La2PtCu4Ga3 (space group P-4m2, No. 115) by DFT-r2SCAN => hyperbolic window width 0.00 eV, mean interband ε″ (800–2500 nm) 41
ZrRuSb (space group F-43m, No. 216) by DFT-r2SCAN => CIELAB lightness L* 66, CIE a* -6, colour coordinate b* -17, C* (CIELAB color) 18
VFe6Si5 (space group Immm, No. 71) by DFT-r2SCAN => log-log slope of magnetic moment versus volume 6.15, bulk modulus (K) 243 GPa
La2PdZn3 (space group Fmmm, No. 69) by DFT-r2SCAN => theoretical bandgap energy 0.0 eV